DFT results

compound	symmetry	system	method	remark	result
amorphous Al2O3 surface with OH at an areal density of 7.2 nm⁻²	-	O atom (bonded to C and Hf; O-C 1.41 Å, O-Hf 1.99 Å; one of 2 alike) of intact adsorbed Hf(OiPr)4, areal coverage of 0.45 per square nanometer	r²SCAN+rVV10	one small patch, and a learned potential made the glass; the surface is metastable, as it has a lower form	height relative to the topmost heavy atom of the surface before adsorption 1.3 Å
a-InZnO (In:Zn = 2:1)	-	O atom (bonded to 2 In and 2 Zn; 2.86 Å from the defect) at an O vacancy (charge +2; the missing O was bonded to 1 In and 3 Zn; nearest metals Zn at 1.8 Å, Zn at 2.0 Å, In at 2.7 Å, Zn at 2.7 Å and In at 3.3 Å)	r2SCAN meta-GGA	not checked against measurements; a learned potential made the glass; without the cell's charged background, about 0.2 eV higher per unit of positive charge; with the core hole its sign may differ	ΔEB(O 1s, initial state) with respect to the pristine-film O average 0.44 eV; initial-state O 1s core-level binding energy shift relative to the same atom in the defect-free structure 0.21 eV
wurtzite AlN co-doped with Li (8.33% of cation sites) and Ti (16.7% of cation sites)	-	0 GPa, one Al36Ti8Li4N48 quasirandom supercell, lowest of the unconstrained ferroelectric switching paths found, 48 formula units	HSE06 on r²SCAN+rVV10 geometries	not checked against measurements	energy barrier for polarization reversal 61.9 meV per formula unit
Ru(dmbd)(CO)3 adsorbed on Al-terminated RuAl(100) precovered with 1.2 dmbd per nm²	-	1.61 nm² cell, dmbd: 2,3-dimethylbutadiene	rev-vdW-DF2	this method missed its lab check on clean surfaces	adsorption energy (negative values indicate binding) -1.29 eV
zirconium boride	P6/mmm	manganese diffusing by the vacancy mechanism, substitutional on the Zr site, paired with V_Zr	PBEsol on r²SCAN geometries	not checked against measurements; may not be converged with the cell's size	vacancy–solute binding energy, positive for attraction 0.05 eV
N on O's site near the interface of amorphous SiO2 on amorphous InGaZnO4	-	3.0 Å into the amorphous InGaZnO4 from interface 1, at a site bonded to 1 Ga + 1 In + 2 Zn	TASK	one site in one model; a metastable level in HSE06; the glass itself may hold the carrier; not converged with the cell's size; the same calculation in HSE06 missed its lab check	thermodynamic charge-state transition energy (0/-1) measured from the valence band top of amorphous InGaZnO4 0.94 eV
cubic strontium titanium trioxide	-	Ir_Sr	HSE06 hybrid DFT	-	ZPL (e⁻ capture at q = +2) 1.81 eV; relaxation energy E_rel (electron capture, initial charge +2) 0.82 eV; average vibrational quantum for electron capture by a centre of charge +2 82 meV; S (Huang–Rhys, lower bound) for e⁻ capture at q = +2 10.0; classical activation energy for non-radiative electron capture by a centre of charge +2 0.30 eV; photoluminescence peak energy for radiative recombination of a conduction-band electron with the defect in charge state +2 0.99 eV
trimethylsilylated amorphous SiO2 (2.1 OSi(CH3)3 nm⁻², 2.1 OH nm⁻²)	-	etch step (*O)3Si(OH) + HF(g) + HF(g) → (*O)2SiF(OH) + *OH + HF(g) (HF breaking the Si-O back bond, with a second HF as the proton's relay), initial d(Si-O) = 1.60, 1.61, 1.62, 1.65 Å at the reacting Si, 1.60 Å bond broken, cell area 1.45 nm²	RPBE//r²SCAN+rVV10	r2SCAN+rVV10 missed its lab check on barriers; a better way to the gas may need less; a higher saddle may lie on the way; one patch of a glass that a learned potential made; one site of one small amorphous model	ΔE_overall (maximum of later-state minus earlier-state energy, incl. desorption) 1.52 eV